Compound, Space group, Theory, Result
SrCaNCl, R3m, DFT (r2SCAN), theoretical density 3.52 g cm⁻³; formation energy ΔE_cp relative to the most competing phases 17 meV per atom; cohesive energy 4.23 eV atom⁻¹
Na2BeVF6, Fm-3m, r²SCAN+U, ΔE_f -3.04 eV atom⁻¹